Simulation summary

1. Pb15BiSe16 (Im-3m): r²SCAN+rVV10 net magnetic moment μ 0.00 μ_B/atom
2. Cu2 S1 Se3 Si1 Zn1 (Pc, No. 7): HSE theoretical bandgap 2.30 eV